First-principles data

| compound | space group | system | functional | carrier drift mobility (300 K) [cm² V⁻¹ s⁻¹] | weighted mobility μ_w at 300 K [cm² V⁻¹ s⁻¹] | diffusivity at 300 K [cm²/s] | momentum relaxation time at 300 K [fs] | acoustic phonon contribution to resistivity (to the nearest 5%) | m*_cond(300 K) [mₑ] |
|---|---|---|---|---|---|---|---|---|---|
| CuAu-ordered InGaP2 | P-4m2 | holes | PBEsol on HSE06 bands with spin–orbit coupling | 290 | 100 | 7.5 | 77 | 15 | 0.46 |